First-principles data

## triclinic AgCuBr6 (P-1, #2)
HSE results
calculated E_g^dir: 1.22 eV

## tetragonal Fr2RbHg2F7 (I4/mmm, #139)
HSE results
calculated E_g^dir: 4.67 eV
calculated band gap in the presence of spin-orbit coupling: 2.90 eV
calculated minimum direct band gap with spin-orbit coupling: 4.54 eV

## monoclinic Nd5Tc2O12 (C2/m, #12)
HSE results
remark: 4f levels left out
calculated E_g^dir: 1.24 eV

## tetragonal CoFeRhS4 (P4122, #91)
HSE results
calculated E_g^dir: 1.14 eV